Simulation summary

Formula; System; Theory; Calculated bandgap [eV]
IrO2; slab cut parallel to the (100) plane, approximately 11 Å thick; PBEsol; 0.00